Simulation summary

At the r²SCAN+U level, Cu₅FeO₈ (space group F4̄3m) shows a rigidity modulus of 62 GPa and a tensile modulus of 166 GPa.

According to DFT (r2SCAN), Ti₄MoN₄ (space group I4/m) has a rigidity modulus of 177 GPa and a tensile modulus of 436 GPa.

According to DFT (r2SCAN), Sc4Co3Ru (space group P4/mmm) has a rigidity modulus of 66 GPa and a tensile modulus of 163 GPa.

At the DFT-PBEsol level, Sc3TiN4 (space group Cmmm) shows a rigidity modulus of 183 GPa and a tensile modulus of 436 GPa.